Simulation summary

When U3Pt3Sb4 [I-43d] is calculated with r²SCAN, the theoretical Eg (direct) is 0.34 eV and the theoretical band gap including spin-orbit coupling is 0.27 eV.

We ran r2SCAN+U shifted to the HSE06 gap on NaCd2CrF8 [Cmmm] and found that its absorption threshold for vertical transitions at α = 1 μm⁻¹ is 5.85 eV, its theoretical excess of the optical onset over the energy gap is 0.72 eV, its absorption threshold for vertical transitions at α = 10 μm⁻¹ is 7.49 eV, its absorption coefficient at 589 nm from direct transitions is 0.00 per μm and its ideal solar cell efficiency η (thickness L = 0.5 μm, direct absorption) is 0.0 %.

When C15H13Cl2NO2 [P-1] is calculated with r2SCAN+rVV10, the distance between the nearest hydrogen and nitrogen atoms is 1.01 Å, the distance between the nearest carbon and hydrogen atoms is 1.08 Å, the distance between the nearest carbon and oxygen atoms is 1.21 Å, the dNN(C–C) is 1.39 Å, the distance between the nearest carbon and nitrogen atoms is 1.39 Å and the distance between the nearest carbon and chlorine atoms is 1.73 Å.

When Dy5Au2Sb [I4/mcm] is calculated with r²SCAN, the density of states at the Fermi energy is 0.76 per eV per atom.

We ran r2SCAN + spin-orbit coupling on TaCo4Pd [F-43m] and found that its spin magnetization μ₀M is 0.98 T.

We ran r²SCAN on Sr2Pd6ZnAs [C2/m] and found that its mean Bader charge on strontium atoms is 1.44 e, its mean Bader charge on palladium atoms is -0.50 e, its mean Bader charge on zinc atoms is 0.21 e and its mean Bader charge on arsenic atoms is -0.10 e.

When Hf2CrSi2 [C2/m] is calculated with r2SCAN + spin-orbit coupling, the orbital magnetic moment of chromium with spins along [0.88 0 1] is -0.036 μB and the orbital magnetic moment of chromium with spins along the b axis is -0.041 μB.

When Mg3Rh3Ga2B [P-62m] is calculated with r²SCAN, the spectral reflectance R(λ) at 450 nm is 50 %, the spectral reflectance R(λ) at 550 nm is 51 %, the spectral reflectance R(λ) at 633 nm is 52 % and the spectral reflectance R(λ) at 650 nm is 53 %.